Computed values

transition-state theory on r2SCAN+rVV10 gives the reaction O-H* + Ir(MeCp)(chd) → O-Ir(chd)* + MeCpH (Ir(MeCp)(chd) = (1,3-cyclohexadiene)(methylcyclopentadienyl)iridium) on amorphous SiO2 with a methylated surface, used as a model of SiOCH, having 2.8 Si-CH3 and 1.4 OH per square nanometer (cell footprint 1.45 nm², gas pressure set to 10 Pa) (remark: not checked against measurements; one patch of a glass that a learned potential made; the slab may have a lower form) an Arrhenius activation energy for product desorption into the gas phase at 250 °C of 1.25 eV, a log10 A (s⁻¹) for desorption of the gaseous product at 250 °C of 18.3 and a log10 of the first-order rate constant for desorption of the gaseous product in s⁻¹ at 250 °C of 6.3.
transition-state theory on r2SCAN+rVV10 predicts that the reaction [C6H6N]H* + Ru(EtCp)2 → [C6H6N]Ru(EtCp)* + EtCpH (Ru(EtCp)2 = bis(ethylcyclopentadienyl)ruthenium) at a full inhibitor layer of aniline (bound by aniline → aniline*; 3.3 per nm²), less one molecule per cell, on non-crystalline HfO2 with an areal fluorine density of 6.7 atoms nm⁻² (cell footprint 1.19 nm², gas pressure set to 10 Pa) (remark: not checked against measurements; one patch of a glass that a learned potential made; other bonds change too; the slab has a lower form; with estimated vibrations) has an Arrhenius activation energy for product desorption into the gas phase at 250 °C of 0.91 eV, a log10 A (s⁻¹) for desorption of the gaseous product at 250 °C of 18.3 and a log10 of the first-order rate constant for desorption of the gaseous product in s⁻¹ at 250 °C of 9.5.